First-principles data

(100)-oriented Si slab with a 2×1 reconstruction and every dimer atom singly terminated by Cl, one impact of a neutral 25 eV Ne atom, perpendicular incidence, target point 0.1 Å from the highest Si, line 0.75 Å from Cl lying 1.9 Å above the top and 0.10 Å from Si lying at the top, substrate at 0 K, depth zero at the host's highest atom and negative above it by r2SCAN molecular dynamics (remark: one trajectory, not a mean) → projectile kinetic energy at 27.2 fs 9.80 eV, projectile kinetic energy at 36.2 fs 2.42 eV, projectile kinetic energy at 65 fs 2.61 eV, projectile kinetic energy at 94.9 fs 0.83 eV, projectile kinetic energy at 118.9 fs 1.00 eV, projectile kinetic energy at 160.9 fs 1.04 eV